Q: What does LDA+U give for FeF3 in P21/m?
A: The spin-spiral wavenumber q (generalised Bloch theorem) is 184 ° per nm.